Simulation summary

| compound | system | method | remark | Bader charge of the reacting Ru atom at the transition state [e] | Bader charge of the reacting C atom at the transition state [e] | Bader charge of the reacting H atom at the transition state [e] |
|---|---|---|---|---|---|---|
| clean Ru(0001) surface | reaction APTES → C9H22NO3Si* + H* (by C-H scission; APTES = (3-aminopropyl)triethoxysilane), supercell area of 1.01 nm² | r2SCAN+rVV10 | crowded by its periodic images | 0.03 | -0.96 | -0.03 |